amorphous In-Zn oxide (In:Zn = 1:1), In atom (bonded to 5 O; 2.74 Å from the defect) at interstitial H (charge +1; as a hydroxyl; nearest metals In at 2.4 Å, Zn at 2.4 Å, In at 2.7 Å, Zn at 2.7 Å and In at 2.7 Å) / r2SCAN (remark: not checked against measurements; a learned potential made the glass; without the cell's charged background, about 0.2 eV higher per unit of positive charge; with the core hole its sign may differ) / initial-state chemical shift of the In 1s binding energy from its mean in the defect-free film -0.24 eV / In 1s binding energy shift without final-state effects, relative to the same atom in the absence of the defect 0.04 eV
amorphous InGaZnO_x (In/Ga/Zn molar ratio 10/1/1), In atom (bonded to 6 O; 3.01 Å from the defect) at interstitial H (charge -1; as H on metal; nearest metals In at 1.8 Å, In at 2.6 Å, In at 2.9 Å, In at 3.0 Å and In at 3.1 Å) / r2SCAN (remark: not checked against measurements; a learned potential made the glass; the structure isn't a minimum in HSE06; usually not the lowest form at this charge; without the cell's charged background, about 0.2 eV higher per unit of positive charge; with the core hole its sign may differ) / initial-state chemical shift of the In 1s binding energy from its mean in the defect-free film 0.09 eV / In 1s binding energy shift without final-state effects, relative to the same atom in the absence of the defect 0.36 eV
amorphous InGaZnO_x (In/Ga/Zn molar ratio 1/1/4), In atom (with a share of the trapped electrons; neighbours O at 2.07, 2.18, 2.41, 2.46 and 2.55 Å; nearest metal In at 2.94 Å; 3.82 Å from the defect) at interstitial H (charge -1; as a hydroxyl; nearest metals Zn at 2.5 Å, Zn at 2.5 Å, Zn at 2.5 Å, Zn at 2.8 Å and Ga at 3.2 Å) / r2SCAN (remark: not checked against measurements; a learned potential made the glass; it may ionize in a larger cell; metals trap two of the electrons, and in HSE06 such forms are almost never as stable as charge +1; without the cell's charged background, about 0.2 eV higher per unit of positive charge; with the core hole its sign may differ) / initial-state chemical shift of the In 1s binding energy from its mean in the defect-free film -0.01 eV / In 1s binding energy shift without final-state effects, relative to the same atom in the absence of the defect -0.01 eV
In-Zn-O in the amorphous phase (In:Zn at. ratio 5:1), In atom (bonded to 5 O; 3.78 Å from the defect) at an O vacancy (charge 0; the missing O was bonded to 3 In; nearest metals In at 1.6 Å, In at 1.9 Å, In at 2.1 Å, In at 3.6 Å and In at 3.6 Å) / r2SCAN (remark: not checked against measurements; a learned potential made the glass; with the core hole its sign may differ) / initial-state chemical shift of the In 1s binding energy from its mean in the defect-free film -0.01 eV / In 1s binding energy shift without final-state effects, relative to the same atom in the absence of the defect 0.02 eV
amorphous In-Ga-Zn oxide (In:Ga:Zn = 3:2:1), In atom (bonded to 5 O; 2.92 Å from the defect) at an O vacancy holding two H (charge 0; as two H on metals; the missing O was bonded to 3 In and 1 Ga; nearest metals In at 2.1 Å, Ga at 2.2 Å, In at 2.4 Å, In at 2.4 Å and Ga at 3.7 Å) / r2SCAN (remark: not checked against measurements; a learned potential made the glass; with the core hole its sign may differ) / initial-state chemical shift of the In 1s binding energy from its mean in the defect-free film -0.25 eV / In 1s binding energy shift without final-state effects, relative to the same atom in the absence of the defect -0.13 eV
In-Ga-O in the amorphous phase (In:Ga at. ratio 2:1), In atom (bonded to 5 O; to 6 O without the defect; 3.51 Å from the defect) at interstitial H (charge -1; as a hydroxyl; nearest metals In at 2.5 Å, In at 2.6 Å, In at 2.7 Å, Ga at 2.8 Å and Ga at 3.1 Å) / r2SCAN (remark: not checked against measurements; a learned potential made the glass; metals trap two of the electrons, and in HSE06 such forms are almost never as stable as charge +1; includes a lasting rearrangement of the glass; without the cell's charged background, about 0.2 eV higher per unit of positive charge; with the core hole its sign may differ) / initial-state chemical shift of the In 1s binding energy from its mean in the defect-free film 0.17 eV / In 1s binding energy shift without final-state effects, relative to the same atom in the absence of the defect 0.39 eV
amorphous In-Ga-Zn oxide (In:Ga:Zn = 3:1:1), In atom (with a share of the trapped electrons; neighbours O at 2.05, 2.06, 2.18 and 2.39 Å; nearest metal Ga at 2.66 Å; 1.82 Å from the defect) at an O vacancy holding one H (charge -1; as H on metal; the missing O was bonded to 3 In and 1 Ga; nearest metals Ga at 1.6 Å, In at 1.8 Å, In at 2.3 Å, In at 2.7 Å and In at 3.4 Å) / r2SCAN (remark: not checked against measurements; a learned potential made the glass; metals trap two of the electrons, and in HSE06 such forms are almost never as stable as charge +1; without the cell's charged background, about 0.2 eV higher per unit of positive charge; with the core hole its sign may differ) / initial-state chemical shift of the In 1s binding energy from its mean in the defect-free film 0.18 eV / In 1s binding energy shift without final-state effects, relative to the same atom in the absence of the defect -0.07 eV
In-Zn-O in the amorphous phase (In:Zn at. ratio 2:1), In atom (bonded to 6 O; 3.76 Å from the defect) at an O vacancy holding one H (charge -1; as H on metal; the missing O was bonded to 3 In; nearest metals In at 1.7 Å, In at 1.9 Å, In at 2.2 Å, In at 3.3 Å and In at 3.7 Å) / r2SCAN (remark: not checked against measurements; a learned potential made the glass; it may ionize in a larger cell; metals trap two of the electrons, and in HSE06 such forms are almost never as stable as charge +1; without the cell's charged background, about 0.2 eV higher per unit of positive charge; with the core hole its sign may differ) / initial-state chemical shift of the In 1s binding energy from its mean in the defect-free film 0.54 eV / In 1s binding energy shift without final-state effects, relative to the same atom in the absence of the defect 0.08 eV
amorphous InGaZnO4 of low density (5.24 g/cm³), In atom (bonded to 5 O; 3.94 Å from the defect) at an O vacancy with one H 2.4 Å away (charge -1; as H on metal; the missing O was bonded to 1 Ga and 2 Zn; the metals nearest to the vacant site are Zn at 1.5 Å, Ga at 1.6 Å, Zn at 1.6 Å, Zn at 3.5 Å and Ga at 3.6 Å) / r2SCAN (remark: not checked against measurements; a learned potential made the glass; metals trap two of the electrons, and in HSE06 such forms are almost never as stable as charge +1; without the cell's charged background, about 0.2 eV higher per unit of positive charge; with the core hole its sign may differ) / initial-state chemical shift of the In 1s binding energy from its mean in the defect-free film -0.07 eV / In 1s binding energy shift without final-state effects, relative to the same atom in the absence of the defect -0.11 eV
amorphous InGaZnO_x (In/Ga/Zn molar ratio 3/1/2), In atom (neighbours O at 2.06, 2.11, 2.17 and 2.19 Å; H at 1.81 Å; nearest metal Zn at 3.01 Å; 1.81 Å from the defect) at an O vacancy holding one H (charge -1; as H on metal; the missing O was bonded to 3 In; nearest metals In at 1.9 Å, In at 2.2 Å, In at 2.2 Å, Zn at 3.5 Å and Zn at 3.5 Å) / r2SCAN (remark: not checked against measurements; a learned potential made the glass; it may ionize in a larger cell; metals trap two of the electrons, and in HSE06 such forms are almost never as stable as charge +1; includes a lasting rearrangement of the glass; without the cell's charged background, about 0.2 eV higher per unit of positive charge; with the core hole its sign may differ) / initial-state chemical shift of the In 1s binding energy from its mean in the defect-free film 0.07 eV / In 1s binding energy shift without final-state effects, relative to the same atom in the absence of the defect 0.22 eV
amorphous In-Zn oxide (In:Zn = 1:2), In atom (neighbours O at 2.08, 2.14, 2.15 and 2.18 Å; H at 1.87 Å; nearest metal In at 3.10 Å; 1.87 Å from the defect) at an O vacancy holding two H (charge 0; as two H on metals; the missing O was bonded to 2 In and 2 Zn; nearest metals In at 2.1 Å, Zn at 2.2 Å, Zn at 2.4 Å, In at 2.8 Å and Zn at 3.0 Å) / r2SCAN (remark: not checked against measurements; a learned potential made the glass; includes a lasting rearrangement of the glass; with the core hole its sign may differ) / initial-state chemical shift of the In 1s binding energy from its mean in the defect-free film 0.20 eV / In 1s binding energy shift without final-state effects, relative to the same atom in the absence of the defect 0.42 eV
In2O3 (amorphous), In atom (with a share of the trapped electrons; neighbours O at 2.06, 2.15, 2.28 and 2.52 Å; nearest metal In at 2.83 Å; 3.98 Å from the defect) at interstitial H (charge -1; as a hydroxyl; nearest metals In at 2.6 Å, In at 2.7 Å, In at 2.9 Å, In at 3.2 Å and In at 3.2 Å) / r2SCAN (remark: not checked against measurements; a learned potential made the glass; metals trap two of the electrons, and in HSE06 such forms are almost never as stable as charge +1; includes a lasting rearrangement of the glass; without the cell's charged background, about 0.2 eV higher per unit of positive charge; with the core hole its sign may differ) / initial-state chemical shift of the In 1s binding energy from its mean in the defect-free film 0.46 eV / In 1s binding energy shift without final-state effects, relative to the same atom in the absence of the defect 0.35 eV